Formula	Symmetry	System	Functional	Remark	Substitution energy E_sub [eV]
CaGe₂PdPt	No. 119	Au_Pd center, 1/5 substitution	SevenNet-0 (machine-learned potential)	-	0.77
c-boron nitride	-	Hg_B center, 1/27 substitution	r²SCAN+D3(BJ)	doubtful: it includes the strain energy of another functional's geometry	15.29
SnS2	I41/amd	Ta substituting for Sn, 1 in 8	HSE06	doubtful: it includes the strain energy of another functional's geometry	-1.36
Co₃Ru₃Ta₂	No. 99	Ni_Co center (next to 4 Co, 4 Ru and 4 Ta), 1/12 substitution	r²SCAN+rVV10	-	-0.51
NbP₂Si₂Ta	No. 99	As_P center (next to 4 Nb, 4 P and 1 Ta), 1/16 substitution	HSE06	-	0.32
Ru2IrCuAl2	P4/mmm	Mo substituting for Ru, 1 in 8	r²SCAN	doubtful	0.38
GaZnZr₄	No. 97	Al_Ga center, 1/4 substitution	HSE06	-	0.39
WP2	Cmc21	Li substituting for W, 1 in 12	GGA-PBEsol	-	1.61